Relaxed structures from a DFT study of Bi on Se's site in MgZn7Se8 (F-43m)

They can include metastable forms and reference structures, such as a clean host or a free molecule. Learned potentials proposed many of the starting structures, and made any amorphous part.

A periodic cell (BiMg8Se63Zn56, charge +2, atomic moments summing to 2.1 μB), relaxed in r2SCAN:
128
Lattice="-11.4043 0 11.4043 0 11.4043 11.4043 -11.4043 11.4043 0" pbc="T T T"
Zn -2.826 2.818 0.035
Mg -5.694 5.705 0.042
Zn -8.589 8.581 0.036
Mg -11.401 11.405 0.003
Zn -2.829 0.04 2.814
Zn -11.369 8.581 2.816
Zn -5.706 2.863 2.862
Zn -8.54 5.698 2.863
Zn -2.848 5.702 2.872
Zn -5.704 8.556 2.872
Se -4.278 4.277 4.279
Se -7.125 7.125 4.28
Se -9.969 9.974 4.278
Se -12.833 12.837 4.278
Zn -13.988 8.82 5.445
Mg -5.695 0.041 5.705
Zn -8.543 2.862 5.699
Zn -2.849 2.873 5.701
Mg -11.358 5.706 5.707
Zn -5.698 5.706 5.708
Mg -0.014 5.694 5.697
Zn -2.855 8.548 5.706
Zn -8.533 8.557 5.702
Zn -11.366 11.444 5.675
Mg -5.707 11.387 5.697
Zn -8.589 14.22 5.675
Se -7.127 4.276 7.128
Se -4.276 7.127 7.129
Se -9.977 12.83 7.142
Se -9.923 7.158 7.161
Se -7.157 9.943 7.164
Se -12.795 10.011 7.156
Se -15.651 12.884 7.158
Se -12.865 15.651 7.163
Zn -2.856 5.707 8.549
Zn -11.346 8.546 8.546
Zn -5.7 8.549 8.55
Zn -14.264 11.466 8.546
Zn -5.696 14.197 8.544
Zn -8.614 17.115 8.544
Zn -8.591 0.039 8.576
Zn -11.37 2.818 8.578
Zn -5.705 2.872 8.557
Zn -8.533 5.7 8.559
Zn -0.02 8.559 8.558
Zn -8.543 11.394 8.552
Zn -2.845 11.386 8.56
Zn -11.417 14.266 8.552
Zn -13.981 5.439 8.82
Zn -17.367 8.822 8.816
Se -7.157 7.161 9.947
Se -15.646 15.65 9.944
Se -9.971 4.275 9.977
Se -12.797 7.153 10.011
Se -9.94 9.948 9.95
Se -15.655 10.011 10.012
Se -4.277 9.974 9.975
Se -18.532 12.836 9.977
Se -7.131 12.823 9.982
Se -12.858 12.866 9.952
Se -9.984 15.676 9.981
Se -12.834 18.531 9.975
Zn -11.367 5.678 11.443
Mg -5.707 5.694 11.389
Zn -8.545 8.549 11.396
Zn -2.846 8.56 11.384
Zn -17.135 11.443 11.443
Mg -11.401 11.404 11.406
Zn -5.7 11.394 11.395
Zn -19.963 14.253 11.41
Zn -14.258 14.265 11.394
Zn -8.555 14.255 11.407
Zn -11.417 17.108 11.393
Zn -14.264 8.546 11.461
Se -12.833 4.275 12.839
Se -9.979 7.139 12.831
Se -18.532 9.975 12.84
Se -7.133 9.98 12.827
Se -15.668 12.83 12.833
Se -4.29 12.832 12.829
Se -12.829 15.675 12.827
Se -9.977 18.517 12.832
Se -15.65 18.566 12.837
Se -15.649 7.158 12.885
Se -12.859 9.948 12.867
Se -21.351 12.861 12.863
Se -9.946 12.863 12.862
Se -18.565 15.647 12.858
Se -7.164 15.643 12.864
Se -12.866 21.347 12.859
Zn -8.591 5.68 14.218
Zn -5.699 8.545 14.199
Zn -17.134 14.221 14.22
Zn -14.267 17.114 14.196
Zn -11.415 8.55 14.264
Zn -19.962 11.411 14.253
Zn -14.257 11.393 14.265
Zn -8.556 11.41 14.254
Zn -22.804 14.253 14.252
Zn -11.401 14.255 14.253
Se -7.164 12.864 15.644
Se -21.355 15.647 15.648
Se -9.942 15.642 15.643
Se -12.831 18.537 15.613
Se -18.563 18.553 15.65
Se -15.672 21.379 15.611
Se -12.863 7.161 15.653
Se -15.645 9.943 15.652
Se -9.984 9.98 15.675
Se -12.827 12.824 15.677
Se -18.563 12.855 15.651
Se -15.657 15.648 15.65
Zn -17.368 16.845 16.849
Zn -8.61 8.546 17.109
Zn -11.416 11.394 17.109
Zn -14.266 14.198 17.111
Se -12.834 9.973 18.532
Se -9.98 12.831 18.518
Se -12.832 15.611 18.535
Bi -15.679 18.549 18.531
Se -18.603 21.382 18.537
Se -15.646 12.836 18.565
Se -18.564 15.647 18.559
Se -21.375 18.566 18.563
Se -12.864 12.858 21.349
Se -21.354 21.347 21.347
Se -15.672 15.612 21.376
Se -18.6 18.538 21.381

A periodic cell (BiMg4Se31Zn28, charge +3), relaxed in r2SCAN:
64
Lattice="0 11.4043 0 -11.4043 0 0 0 0 11.4043" pbc="T T T"
Zn -5.744 0.01 0.011
Zn -8.564 2.825 0.011
Zn -2.82 2.78 0.044
Zn -11.387 5.656 0.01
Mg -5.71 5.686 0.037
Zn -2.836 8.546 0.036
Zn -8.615 8.575 0.045
Se -4.277 1.396 1.418
Se -9.942 1.451 1.446
Se -1.424 4.267 1.409
Se -9.999 7.12 1.419
Se -4.24 7.158 1.438
Se -7.129 9.97 1.41
Se -1.44 9.956 1.423
Se -7.174 4.225 1.466
Zn -8.545 0.015 2.831
Zn -2.814 0.006 2.815
Zn -11.378 2.847 2.831
Zn -5.733 2.814 2.825
Zn -8.583 5.665 2.829
Zn -2.829 5.733 2.807
Zn -11.392 8.583 2.817
Zn -5.669 8.564 2.806
Se -1.409 1.439 4.24
Se -7.155 1.453 4.24
Se -9.942 4.237 4.241
Se -4.239 4.285 4.25
Se -1.418 7.165 4.18
Se -9.959 9.987 4.239
Se -4.236 9.981 4.169
Se -7.113 7.157 4.254
Zn -5.99 5.403 5.447
Zn -2.718 8.687 5.527
Zn -11.372 0.026 5.643
Mg -5.671 0 5.671
Zn -8.574 2.818 5.669
Zn -2.85 2.803 5.674
Mg -11.398 5.72 5.675
Zn -8.601 8.542 5.677
Se -9.975 1.425 7.105
Se -4.237 1.453 7.135
Se -1.474 4.236 7.132
Se -9.948 7.159 7.141
Se -7.162 9.925 7.124
Se -1.369 10.025 7.093
Se -7.153 4.239 7.155
Bi -4.169 7.232 7.222
Zn -2.82 0.022 8.496
Zn -5.703 2.782 8.531
Zn -8.608 5.694 8.53
Zn -11.377 8.577 8.504
Zn -8.587 0.007 8.568
Zn -11.386 2.814 8.575
Zn -2.721 5.373 8.837
Zn -6.031 8.717 8.852
Se -1.463 1.45 9.925
Se -1.448 7.144 9.922
Se -9.942 9.932 9.926
Se -4.242 9.95 9.93
Se -7.141 1.404 9.962
Se -4.307 4.124 10.03
Se -9.985 4.259 9.966
Se -7.262 7.098 10.022
Mg -11.387 0.006 11.381

A periodic cell (BiMg4Se31Zn28, charge +3), relaxed in HSE06 with forces of up to 0.12 eV/Å left:
64
Lattice="0 11.4043 0 -11.4043 0 0 0 0 11.4043" pbc="T T T"
Zn -5.714 0.027 0.038
Zn -8.573 2.876 0.009
Mg -5.689 5.745 0.035
Zn -2.852 2.766 0.12
Zn -11.398 5.741 0.059
Zn -2.865 8.61 0.054
Se -1.422 4.268 1.419
Se -9.923 7.166 1.364
Se -7.119 9.982 1.43
Se -1.456 10.042 1.418
Se -4.281 1.393 1.522
Se -9.941 1.477 1.453
Se -7.194 4.319 1.454
Se -4.241 7.194 1.451
Zn -5.964 2.673 2.653
Zn -2.725 5.834 2.749
Zn -11.27 8.711 2.689
Zn -8.547 0.019 2.834
Zn -11.399 2.849 2.841
Zn -8.631 5.738 2.849
Zn -5.675 8.583 2.832
Zn -2.843 11.363 2.932
Se -1.206 7.215 4.012
Se -9.954 4.236 4.242
Se -7.169 1.446 4.301
Se -1.446 1.472 4.282
Se -7.179 7.193 4.262
Se -4.212 9.872 4.29
Se -9.969 10.052 4.268
Se -4.16 4.606 4.454
Zn -6.334 5.308 5.415
Zn -2.595 8.508 5.492
Mg -11.33 5.798 5.618
Zn -8.67 2.782 5.698
Zn -2.862 2.825 5.712
Zn -8.621 8.601 5.704
Mg -5.635 11.398 5.681
Zn -0.065 11.391 5.681
Bi -3.756 6.285 6.665
Se -10.083 1.426 7.128
Se -4.244 1.481 7.146
Se -1.584 4.498 7.112
Se -1.443 9.942 7.104
Se -7.2 10.033 7.11
Se -7.277 4.142 7.215
Se -9.952 7.193 7.156
Zn -2.844 0.003 8.488
Zn -8.609 5.742 8.539
Zn -11.382 8.593 8.527
Zn -8.616 0.047 8.56
Zn -5.732 2.758 8.558
Zn -11.293 2.771 8.723
Zn -6.048 8.951 8.872
Zn -2.578 5.297 9.229
Se -1.509 1.477 9.929
Se -7.134 7.128 9.916
Se -9.946 9.952 9.946
Se -7.163 1.42 10.006
Se -9.99 4.34 10.001
Se -1.421 7.199 10.02
Se -4.247 10.042 9.987
Se -4.358 4.08 10.109
Mg -11.384 0.051 11.368
Zn -8.516 8.569 11.375

A periodic cell (BiMg4Se31Zn28, charge +2, net moment 3 μB), relaxed in HSE06:
64
Lattice="0 11.4043 0 -11.4043 0 0 0 0 11.4043" pbc="T T T"
Zn -5.726 0.021 0.029
Zn -8.559 2.844 0.011
Zn -2.839 2.822 0.028
Zn -11.382 5.677 0.029
Mg -5.699 5.705 0.018
Zn -8.582 8.564 0.028
Zn -2.852 8.551 0.037
Se -4.276 1.423 1.427
Se -7.155 4.247 1.447
Se -1.427 4.271 1.425
Se -9.98 7.127 1.427
Se -4.248 7.155 1.448
Se -7.132 9.976 1.425
Se -9.95 1.452 1.456
Se -1.451 9.953 1.451
Zn -8.562 0.001 2.848
Zn -2.837 0.019 2.827
Zn -11.402 2.841 2.848
Zn -5.729 2.822 2.824
Zn -8.581 5.674 2.824
Zn -2.859 5.701 2.811
Zn -5.702 8.544 2.812
Zn -11.384 8.566 2.827
Se -7.162 1.452 4.243
Se -9.951 4.241 4.243
Se -4.248 4.246 4.245
Se -1.43 7.124 4.217
Se -7.157 7.156 4.245
Se -4.28 9.974 4.217
Se -1.425 1.422 4.272
Se -9.981 9.977 4.272
Zn -5.986 5.417 5.424
Zn -2.555 8.848 5.413
Zn -11.385 0.018 5.687
Mg -5.696 0.032 5.696
Zn -8.582 2.821 5.683
Zn -2.854 2.809 5.703
Mg -11.371 5.708 5.696
Zn -8.594 8.549 5.703
Se -9.98 1.423 7.124
Se -1.418 4.219 7.12
Bi -4.288 7.115 7.141
Se -7.184 9.985 7.12
Se -4.25 1.453 7.155
Se -7.16 4.243 7.158
Se -9.951 7.154 7.155
Se -1.4 10.003 7.161
Zn -8.582 0.024 8.571
Zn -2.857 0.037 8.55
Zn -11.379 2.821 8.571
Zn -5.706 2.808 8.552
Zn -8.595 5.697 8.552
Zn -11.367 8.546 8.551
Zn -2.563 5.416 8.837
Zn -5.987 8.84 8.837
Se -1.455 1.456 9.95
Se -9.947 9.948 9.95
Se -7.132 1.422 9.98
Se -4.278 4.213 9.976
Se -9.981 4.271 9.98
Se -7.19 7.126 9.976
Se -1.396 7.156 10.003
Se -4.247 10.008 10.003
Mg -11.4 0.003 11.4

A periodic cell (BiMg4Se31Zn28, charge +1, net moment 2 μB), relaxed in HSE06:
64
Lattice="0 11.4043 0 -11.4043 0 0 0 0 11.4043" pbc="T T T"
Zn -5.714 0.004 0.011
Zn -8.555 2.848 0.007
Zn -2.839 2.812 0.032
Zn -11.399 5.689 0.01
Mg -5.698 5.706 0.022
Zn -8.591 8.564 0.032
Zn -2.848 8.556 0.019
Se -4.284 1.424 1.425
Se -1.428 4.276 1.42
Se -9.979 7.119 1.425
Se -4.242 7.162 1.449
Se -7.128 9.976 1.421
Se -1.44 9.963 1.429
Se -9.944 1.459 1.457
Se -7.156 4.247 1.456
Zn -8.545 0.005 2.848
Zn -2.824 0.026 2.816
Zn -5.716 2.836 2.841
Zn -11.398 2.858 2.848
Zn -8.566 5.687 2.842
Zn -2.836 5.723 2.834
Zn -11.376 8.579 2.816
Zn -5.68 8.568 2.834
Se -1.401 7.168 4.185
Se -4.236 10.003 4.185
Se -1.419 1.439 4.267
Se -7.152 1.451 4.251
Se -9.952 4.251 4.251
Se -4.253 4.271 4.262
Se -7.131 7.15 4.263
Se -9.964 9.984 4.267
Zn -5.928 5.474 5.554
Zn -2.714 8.691 5.554
Zn -11.38 0.023 5.679
Zn -8.583 2.819 5.688
Zn -2.855 2.822 5.701
Mg -0.001 5.724 5.687
Zn -8.58 8.548 5.701
Mg -5.68 11.403 5.688
Se -9.978 1.425 7.128
Se -1.443 4.239 7.135
Bi -4.232 7.17 7.092
Se -7.163 9.961 7.136
Se -1.377 10.027 7.117
Se -4.248 1.446 7.151
Se -7.187 4.216 7.171
Se -9.957 7.157 7.151
Zn -2.836 0.008 8.529
Zn -11.398 8.567 8.529
Zn -8.572 0.006 8.563
Zn -11.396 2.832 8.563
Zn -5.708 2.804 8.554
Zn -8.599 5.697 8.554
Zn -2.708 5.471 8.783
Zn -5.93 8.697 8.783
Se -1.458 1.452 9.944
Se -9.951 9.945 9.944
Se -7.136 1.412 9.981
Se -4.291 4.177 10.012
Se -9.99 4.267 9.982
Se -7.226 7.113 10.011
Se -1.418 7.147 9.977
Se -4.256 9.987 9.976
Mg -11.389 0.015 11.389

A periodic cell (BiMg4Se31Zn28, charge -1), relaxed in HSE06:
64
Lattice="0 11.4043 0 -11.4043 0 0 0 0 11.4043" pbc="T T T"
Mg -11.396 0.008 0.003
Zn -5.709 0.013 0.016
Zn -2.85 2.824 0.018
Zn -8.548 2.856 0
Zn -11.39 5.694 0.016
Zn -8.58 8.554 0.018
Se -4.277 1.422 1.427
Se -7.146 4.257 1.436
Se -1.421 4.265 1.423
Se -9.981 7.127 1.428
Se -7.139 9.983 1.422
Se -1.446 9.957 1.439
Se -9.943 1.46 1.458
Se -4.253 7.151 1.452
Zn -2.849 0.006 2.829
Zn -5.712 2.835 2.832
Zn -8.568 5.691 2.832
Zn -11.397 8.555 2.829
Zn -0.005 2.85 2.857
Zn -2.855 5.694 2.854
Zn -5.71 8.549 2.854
Zn -8.554 11.399 2.857
Se -7.158 1.448 4.247
Se -9.956 4.246 4.246
Se -4.271 4.226 4.23
Se -7.177 7.132 4.23
Se -1.417 7.156 4.195
Se -4.249 9.987 4.196
Se -1.421 1.418 4.266
Se -9.984 9.984 4.267
Zn -5.761 5.643 5.639
Zn -2.794 8.611 5.637
Zn -11.397 0.006 5.708
Zn -8.569 2.835 5.703
Zn -2.853 2.844 5.702
Mg -0.019 5.708 5.701
Zn -8.559 8.552 5.703
Mg -5.698 11.383 5.701
Se -9.977 1.423 7.122
Se -7.169 4.235 7.13
Bi -4.276 7.125 7.14
Se -1.389 10.015 7.136
Se -4.251 1.446 7.153
Se -1.405 4.19 7.153
Se -9.957 7.153 7.154
Se -7.211 9.995 7.154
Zn -5.703 2.851 8.55
Zn -8.552 5.701 8.55
Zn -8.577 0.014 8.563
Zn -11.387 2.823 8.562
Zn -2.782 5.626 8.609
Zn -0.012 8.549 8.56
Zn -5.774 8.618 8.612
Zn -2.854 11.393 8.56
Se -7.134 1.427 9.982
Se -1.447 1.446 9.958
Se -4.24 4.193 9.985
Se -9.977 4.269 9.981
Se -1.383 7.128 10.023
Se -7.211 7.164 9.986
Se -9.958 9.956 9.957
Se -4.274 10.021 10.024
Mg -5.689 5.714 11.367
Zn -2.855 8.548 11.401

A periodic cell (BiMg4Se31Zn28, net moment 1 μB), relaxed in HSE06:
64
Lattice="0 11.4043 0 -11.4043 0 0 0 0 11.4043" pbc="T T T"
Mg -11.391 0.013 0.006
Zn -2.838 2.816 0.029
Zn -8.543 2.862 0.018
Zn -0.004 5.696 0.006
Zn -8.587 8.565 0.03
Zn -5.709 11.402 0.01
Se -4.282 1.425 1.426
Se -1.42 4.27 1.429
Se -9.977 7.118 1.427
Se -4.247 7.157 1.446
Se -7.133 9.982 1.431
Se -1.451 9.95 1.421
Se -9.938 1.465 1.464
Se -7.137 4.266 1.453
Zn -2.83 0.015 2.81
Zn -5.702 2.846 2.841
Zn -8.552 5.701 2.844
Zn -2.836 5.721 2.837
Zn -11.386 8.57 2.811
Zn -5.683 8.566 2.84
Zn -8.544 0.009 2.862
Zn -11.392 2.859 2.86
Se -1.402 7.167 4.186
Se -4.237 10.004 4.186
Se -1.413 1.421 4.257
Se -7.148 1.466 4.25
Se -9.936 4.256 4.25
Se -4.244 4.263 4.265
Se -7.131 7.154 4.274
Se -9.98 9.987 4.259
Zn -5.872 5.517 5.582
Zn -2.758 8.648 5.583
Zn -11.388 0.013 5.697
Zn -8.567 2.835 5.705
Zn -2.834 2.816 5.709
Mg -0.007 5.714 5.693
Zn -8.582 8.566 5.711
Mg -5.69 11.397 5.696
Se -9.974 1.428 7.122
Se -1.378 4.167 7.131
Se -7.236 10.026 7.135
Se -1.391 10.013 7.126
Se -4.246 1.445 7.156
Se -7.165 4.238 7.176
Se -9.958 7.158 7.156
Bi -4.221 7.185 7.168
Zn -8.595 0.024 8.578
Zn -11.378 2.81 8.576
Zn -5.693 2.815 8.574
Zn -2.778 5.508 8.59
Zn -8.585 5.714 8.574
Zn -0.015 8.549 8.556
Zn -5.886 8.631 8.593
Zn -2.855 11.391 8.557
Se -7.139 1.421 9.994
Se -1.453 1.44 9.956
Se -4.249 4.179 9.999
Se -9.982 4.266 9.993
Se -1.431 7.107 9.969
Se -7.223 7.159 9.998
Se -9.965 9.949 9.957
Se -4.296 9.98 9.975
Mg -5.69 5.715 11.376
Zn -2.86 8.545 11.384

A periodic cell (BiMg4Se31Zn28, charge +3, net moment 2 μB), relaxed in HSE06 with forces of up to 0.13 eV/Å left:
64
Lattice="0 11.4043 0 -11.4043 0 0 0 0 11.4043" pbc="T T T"
Mg -11.381 0.007 0.002
Zn -5.712 0.021 0.026
Zn -8.564 2.852 0.013
Zn -2.846 2.85 0.022
Mg -5.654 5.719 0.01
Zn -0.025 5.701 0.031
Zn -8.567 8.564 0.017
Zn -2.857 8.558 0.043
Se -4.271 1.448 1.44
Se -7.171 4.306 1.439
Se -1.45 4.278 1.45
Se -10.005 7.151 1.387
Se -7.138 9.996 1.426
Se -1.464 9.981 1.448
Se -9.941 1.466 1.467
Se -4.243 7.17 1.471
Zn -5.994 2.618 2.622
Zn -2.848 0.023 2.841
Zn -0.008 2.838 2.844
Zn -8.661 5.704 2.795
Zn -2.784 5.794 2.805
Zn -11.328 8.649 2.779
Zn -5.713 8.562 2.794
Zn -8.567 0.006 2.856
Se -9.953 4.229 4.23
Se -7.256 7.208 4.185
Se -1.325 7.181 4.194
Se -4.28 9.966 4.203
Se -7.179 1.442 4.309
Se -1.451 1.447 4.273
Se -9.992 10.028 4.287
Se -4.141 4.605 4.601
Zn -6.385 5.396 5.403
Zn -2.498 8.909 5.353
Mg -5.653 0.021 5.717
Zn -0.021 0.032 5.704
Zn -8.66 2.799 5.714
Mg -11.322 5.716 5.702
Zn -8.63 8.587 5.718
Zn -2.778 2.803 5.795
Bi -3.922 6.555 6.545
Se -7.159 9.97 7.112
Se -9.996 1.382 7.152
Se -4.24 1.474 7.171
Se -7.257 4.186 7.218
Se -1.302 4.185 7.168
Se -9.944 7.177 7.177
Se -1.418 10.003 7.168
Zn -8.556 0.003 8.564
Zn -2.861 0.04 8.561
Zn -5.711 2.789 8.571
Zn -8.636 5.711 8.591
Zn -11.373 8.56 8.562
Zn -11.321 2.768 8.651
Zn -2.493 5.352 8.88
Zn -6.058 8.897 8.909
Se -9.936 9.949 9.948
Se -7.138 1.422 9.997
Se -1.47 1.451 9.978
Se -4.274 4.211 9.956
Se -9.994 4.283 10.031
Se -7.177 7.113 9.978
Se -1.422 7.168 9.993
Se -4.252 10.003 10.003

A periodic cell (BiMg4Se31Zn28, charge +2, net moment 1 μB), relaxed in HSE06:
64
Lattice="0 11.4043 0 -11.4043 0 0 0 0 11.4043" pbc="T T T"
Zn -5.734 0.004 0
Zn -8.548 2.854 0.016
Mg -5.701 5.702 0.021
Zn -8.614 8.576 0.05
Zn -2.848 8.555 0.024
Zn -2.83 2.788 0.053
Se -4.28 1.387 1.416
Se -1.431 4.279 1.416
Se -10.019 7.126 1.41
Se -4.239 7.163 1.437
Se -7.126 9.975 1.417
Se -1.44 9.963 1.411
Se -9.937 1.467 1.453
Se -7.154 4.249 1.466
Zn -8.532 0.029 2.84
Zn -2.814 0.009 2.813
Zn -5.702 2.822 2.817
Zn -11.376 2.873 2.837
Zn -8.585 5.703 2.813
Zn -2.828 5.74 2.814
Zn -11.392 8.592 2.815
Zn -5.662 8.576 2.81
Se -1.412 1.449 4.234
Se -7.144 1.472 4.248
Se -9.931 4.259 4.246
Se -7.133 7.173 4.245
Se -1.417 7.176 4.191
Se -9.954 9.993 4.237
Se -4.227 9.983 4.192
Se -4.232 4.276 4.252
Zn -6.077 5.332 5.335
Zn -2.686 8.715 5.548
Zn -11.347 0.059 5.631
Mg -5.679 0.002 5.67
Zn -8.566 2.838 5.694
Zn -2.846 2.798 5.694
Mg -11.399 5.724 5.67
Zn -8.603 8.558 5.695
Se -9.963 1.439 7.112
Se -4.244 1.446 7.141
Se -1.426 4.209 7.117
Se -9.955 7.158 7.141
Se -7.188 9.972 7.119
Se -1.334 10.07 7.094
Se -7.138 4.265 7.171
Bi -3.994 7.396 7.472
Zn -2.809 0.034 8.507
Zn -5.701 2.781 8.547
Zn -8.62 5.701 8.549
Zn -11.366 8.596 8.501
Zn -8.586 0.019 8.551
Zn -11.381 2.815 8.553
Zn -2.681 5.319 8.812
Zn -6.069 8.721 8.814
Se -1.456 1.458 9.94
Se -1.462 7.162 9.901
Se -9.946 9.948 9.938
Se -4.243 9.949 9.912
Se -7.145 1.414 9.972
Se -4.303 4.128 10.04
Se -9.989 4.259 9.972
Se -7.271 7.102 10.037
Mg -11.379 0.024 11.384
Zn -11.402 5.67 11.401

A periodic cell (BiMg4Se31Zn28, charge +3), relaxed in DD-RSH-CAM with forces of up to 0.18 eV/Å left:
64
Lattice="0 11.4043 0 -11.4043 0 0 0 0 11.4043" pbc="T T T"
Zn -5.707 0.029 0.038
Zn -8.57 2.883 0.009
Mg -5.691 5.744 0.037
Zn -2.857 2.756 0.126
Zn -11.4 5.75 0.059
Zn -2.865 8.611 0.054
Se -9.945 1.472 1.444
Se -1.424 4.267 1.413
Se -9.919 7.171 1.361
Se -4.25 7.187 1.443
Se -7.118 9.982 1.428
Se -1.451 10.053 1.41
Se -4.282 1.391 1.537
Se -7.186 4.331 1.457
Zn -5.944 2.699 2.677
Zn -2.729 5.832 2.745
Zn -11.266 8.719 2.684
Zn -8.541 0.025 2.834
Zn -11.395 2.853 2.837
Zn -5.676 8.583 2.832
Zn -8.63 5.747 2.851
Zn -2.842 11.359 2.937
Se -1.195 7.205 4.011
Se -9.954 4.241 4.25
Se -7.156 1.448 4.31
Se -1.444 1.476 4.278
Se -7.173 7.198 4.268
Se -4.224 9.876 4.302
Se -9.967 10.057 4.269
Se -4.168 4.603 4.449
Zn -6.356 5.285 5.407
Zn -2.588 8.515 5.482
Mg -11.324 5.8 5.615
Zn -8.675 2.771 5.702
Zn -2.861 2.824 5.709
Zn -8.62 8.603 5.704
Mg -5.636 11.401 5.681
Zn -0.07 11.388 5.681
Bi -3.762 6.266 6.667
Se -10.096 1.424 7.131
Se -4.25 1.477 7.138
Se -1.578 4.511 7.102
Se -1.448 9.939 7.108
Se -7.19 10.038 7.099
Se -7.288 4.131 7.227
Se -9.958 7.187 7.15
Zn -2.843 0.007 8.488
Zn -8.611 5.743 8.542
Zn -11.38 8.593 8.53
Zn -8.615 0.047 8.555
Zn -5.732 2.757 8.56
Zn -11.31 2.786 8.711
Zn -6.033 8.938 8.854
Zn -2.573 5.275 9.245
Se -1.506 1.474 9.935
Se -7.118 7.116 9.914
Se -7.164 1.416 10.008
Se -9.998 4.343 10.002
Se -1.427 7.202 10.012
Se -9.95 9.959 9.952
Se -4.242 10.04 9.984
Se -4.374 4.077 10.126
Mg -11.383 0.054 11.364
Zn -8.508 8.568 11.366

A periodic cell (BiMg4Se31Zn28, charge +2, net moment 3 μB), relaxed in DD-RSH-CAM:
64
Lattice="0 11.4043 0 -11.4043 0 0 0 0 11.4043" pbc="T T T"
Zn -5.723 0.019 0.028
Zn -8.559 2.844 0.011
Zn -2.842 2.824 0.025
Zn -11.384 5.68 0.028
Mg -5.699 5.705 0.02
Zn -8.58 8.561 0.025
Zn -2.851 8.553 0.041
Se -9.957 1.446 1.45
Se -4.276 1.424 1.427
Se -7.149 4.254 1.443
Se -1.428 4.269 1.424
Se -9.979 7.127 1.427
Se -4.255 7.149 1.442
Se -7.134 9.975 1.423
Se -1.443 9.96 1.447
Zn -8.561 0.001 2.848
Zn -2.841 0.016 2.828
Zn -11.401 2.842 2.848
Zn -5.726 2.824 2.825
Zn -8.579 5.677 2.825
Zn -2.858 5.701 2.808
Zn -5.702 8.546 2.808
Zn -11.387 8.563 2.828
Se -7.157 1.449 4.249
Se -9.954 4.246 4.249
Se -4.24 4.246 4.245
Se -1.427 7.112 4.225
Se -7.157 7.163 4.245
Se -4.292 9.977 4.225
Se -1.425 1.419 4.271
Se -9.984 9.978 4.271
Zn -6 5.403 5.41
Zn -2.546 8.858 5.404
Zn -11.386 0.017 5.691
Mg -5.696 0.036 5.694
Zn -8.58 2.822 5.686
Zn -2.852 2.806 5.703
Mg -11.367 5.707 5.693
Zn -8.597 8.551 5.703
Se -9.98 1.423 7.125
Se -4.256 1.447 7.149
Se -1.413 4.227 7.106
Se -9.957 7.147 7.149
Bi -4.288 7.116 7.14
Se -7.176 9.991 7.106
Se -7.16 4.243 7.167
Se -1.402 10.002 7.169
Zn -8.58 0.021 8.568
Zn -2.856 0.041 8.551
Zn -11.382 2.823 8.568
Zn -5.706 2.804 8.554
Zn -8.599 5.697 8.554
Zn -11.363 8.548 8.552
Zn -2.55 5.403 8.848
Zn -6.001 8.853 8.849
Se -7.134 1.42 9.981
Se -1.449 1.452 9.957
Se -4.29 4.221 9.98
Se -9.983 4.269 9.981
Se -7.183 7.113 9.98
Se -1.396 7.164 10.003
Se -9.951 9.954 9.957
Se -4.239 10.007 10.003
Mg -11.399 0.004 11.399

A periodic cell (BiMg4Se31Zn28, charge +1, net moment 2 μB), relaxed in DD-RSH-CAM:
64
Lattice="0 11.4043 0 -11.4043 0 0 0 0 11.4043" pbc="T T T"
Zn -5.713 0.002 0.009
Zn -8.554 2.848 0.007
Zn -2.839 2.811 0.033
Zn -11.401 5.691 0.009
Mg -5.699 5.705 0.025
Zn -8.592 8.564 0.033
Zn -2.848 8.556 0.021
Se -4.286 1.423 1.427
Se -1.429 4.275 1.42
Se -9.98 7.117 1.426
Se -4.248 7.155 1.443
Se -7.129 9.975 1.42
Se -1.432 9.971 1.421
Se -9.95 1.453 1.451
Se -7.15 4.253 1.452
Zn -8.544 0.007 2.847
Zn -2.822 0.026 2.815
Zn -5.714 2.838 2.843
Zn -11.397 2.86 2.847
Zn -8.564 5.689 2.843
Zn -2.836 5.723 2.832
Zn -11.376 8.581 2.815
Zn -5.681 8.568 2.832
Se -1.392 7.156 4.188
Se -4.248 10.012 4.188
Se -7.146 1.446 4.257
Se -1.418 1.44 4.265
Se -9.957 4.257 4.257
Se -4.248 4.273 4.263
Se -7.129 7.154 4.264
Se -9.962 9.985 4.266
Zn -5.943 5.459 5.549
Zn -2.695 8.709 5.536
Zn -11.379 0.024 5.677
Mg -5.68 0.003 5.686
Zn -8.585 2.818 5.688
Zn -2.855 2.82 5.701
Mg -11.401 5.724 5.686
Zn -8.581 8.549 5.702
Se -9.979 1.424 7.131
Se -4.255 1.44 7.146
Se -1.438 4.248 7.123
Se -9.963 7.15 7.146
Bi -4.229 7.174 7.087
Se -7.154 9.966 7.124
Se -1.374 10.03 7.123
Se -7.195 4.209 7.179
Zn -2.837 0.011 8.53
Zn -11.395 8.567 8.53
Zn -8.569 0.003 8.561
Zn -11.399 2.834 8.561
Zn -5.708 2.801 8.556
Zn -8.602 5.696 8.556
Zn -2.702 5.457 8.795
Zn -5.945 8.703 8.796
Se -7.137 1.41 9.982
Se -1.452 1.447 9.95
Se -4.304 4.178 10.024
Se -9.991 4.265 9.982
Se -7.225 7.1 10.023
Se -1.42 7.151 9.976
Se -9.956 9.951 9.95
Se -4.252 9.986 9.975
Mg -11.387 0.016 11.388
